Simulation summary

[DFT-PBEsol] BaYPdNiO5 (P4mm): enthalpy of formation = -1.99 eV atom⁻¹
[MACE-MPA-0 (machine-learned potential)] Cs3K2AgSb2 (R-3m), -1.2% biaxial strain in the (10-10) plane: energy relative to the unstrained structure = 1.403 meV atom⁻¹, avg. in-plane stress (+ = tension) = -0.450 GPa
[PET-OMat-S (machine-learned potential)] MgSrCaFeO6 (F-43m): lowest Γ-point phonon frequency excluding acoustic modes (imaginary reported as negative) = -237.4 cm^-1
[SevenNet-0 (machine-learned potential)] Al2Ni (I4/mcm): enthalpy of formation = -0.52 eV atom⁻¹
[DFT (LDA)] TlLiHgTe2 (I-4m2): elastic stiffness coefficient c13 = 24.02 GPa, elastic stiffness coefficient c33 = 62.95 GPa, elastic stiffness coefficient c44 = 4.04 GPa, ν (Hill average) = 0.378
[AM05] CsAlS2 (C2/c): direction-averaged hole mass mh (harmonic mean) = 1.976 m_0
[MACE-MPA-0 (machine-learned potential)] Mn2Co4Pd (R3m): lowest Γ-point phonon frequency excluding acoustic modes (imaginary reported as negative) = 53.26 cm^-1
[OFR2] Sr2NH (Fd-3m), using the Sr2NF cell parameters: conduction-band effective mass = 0.69 m_0
[SevenNet-0 (machine-learned potential)] LaYFe2CSi2 (Cm), under uniaxial strain of +2.4% in the [010] direction: energy relative to the unstrained structure = 3.403 meV atom⁻¹, uniaxial stress (tension positive) = 2.811 GPa
[DFT-HSE06] Re2MoTe6 (C2/m): calculated bandgap = 0.00 eV
[MACE-MPA-0 (machine-learned potential)] NbAg2 (Immm): VRH shear modulus G = 46.88 GPa, Young's modulus (Voigt–Reuss–Hill average) = 125.4 GPa, ν (Hill average) = 0.338, longitudinal acoustic velocity (polycrystalline average) = 4.434 km/s, polycrystalline transverse sound velocity = 2.196 km/s, elastic Debye temperature θD = 282.2 K
[MACE-MPA-0 (machine-learned potential)] NaBiSn2O6 (Cmm2) (remark: doubtful): lowest Γ-point phonon frequency excluding acoustic modes (imaginary reported as negative) = -77.92 cm^-1